Simulation summary

Al3P2As (I-4m2, tetragonal) by DFT-PBE -> formation energy from the elements -0.58 eV per atom